First-principles data

formula; space group; method; remark; result
intermetallic LaPtAg2; Cmcm; DFT-r2SCAN; -; "real part of the dielectric function at 633 nm -1.6; Im(ε) at 633 nm 18"
holmium aluminum garnet (Ho3Al5O12); -; DFT-HSE06; 4f levels left out; calculated energy band gap 6.35 eV
Dy3CuSnS7; P63; DFT-r2SCAN; -; "mean Bader atomic volume of dysprosium 15.9 Å^3; mean Bader atomic volume of copper 13.4 Å^3; mean Bader atomic volume of tin 16.1 Å^3; mean Bader atomic volume of sulfur 25.4 Å^3"
gallium vanadium oxide (GaVO4); Cmcm; DFT-r2SCAN; -; "conduction-band effective mass along c 3.4 mₑ; electron effective mass along a 5.7 mₑ; me* along b 6.8 mₑ"